Simulation summary

According to finite-field PBEsol, those unreacted O-H bonds that were held in place (6 per cell) around the step O-SiH3* + H2O → O-SiH2(OH)* + H2 (earlier: SiH3(NiPr2) binds at O-H and loses NiPr2 as HNiPr2) on α-cristobalite SiO2(101) surface with 4.9 single silanol groups per nm² (cell covering 1.6 square nanometres) (remark: not checked against measurements; each bond is taken as a local mode) has a sum of the infrared intensities of their stretching vibrations before the step, for light polarized along the surface normal of 38 km/mol.

At the finite-field PBEsol level, those unreacted Si-H bonds that were held in place (7 per cell) around the step Cl* + H* → HCl(g) (at two bonded surface atoms (Si-Cl and Ge-H)) on otherwise H-passivated (110) surface of Si (cell covering 1.3 square nanometres) (remark: not checked against measurements; each bond is taken as a local mode) shows a sum of the infrared intensities of their stretching vibrations before the step, for light polarized along the surface normal of 46 km/mol.

At the finite-field PBEsol level, those unreacted O-H bonds that were held in place (5 per cell) around the step O-H* + SiMe3(NMe2) → O-SiMe3* + HNMe2 on amorphous HfO2 slab bearing 6.7 OH per square nanometer of surface (cell covering 1.2 square nanometres) (remark: not checked against measurements; one small patch, and a learned potential made the glass; the product may have lower forms; each bond is taken as a local mode) shows a total integrated IR intensity of their stretching bands after the step (out-of-plane polarization) of 375 km/mol.

At the finite-field PBEsol level, those unreacted O-H bonds that were held in place (2 per cell) around the step O-H* + Hf(NMe2)4 → O-Hf(NMe2)3* + HNMe2 on Ge(100)-(2×1), with one OH and one H on each dimer, and every OH on the same side of the row (1.3 nm² cell) (remark: not checked against measurements; another conformer than in r2SCAN+rVV10; each bond is taken as a local mode) shows a sum of the infrared intensities of their stretching vibrations before the step, for light polarized along the surface normal of 30 km/mol.

According to finite-field PBEsol, those unreacted O-H bonds that were held in place (2 per cell) around the step O-H* + MoO2Cl2 → O-MoO2Cl* + HCl on AlN(10-10) surface with each top-layer Al capped by one OH and each top-layer N by one H (cell covering 0.9 square nanometres) (remark: not checked against measurements; the product may have lower forms; each bond is taken as a local mode) has a total integrated IR intensity of their stretching bands after the step (out-of-plane polarization) of 17 km/mol.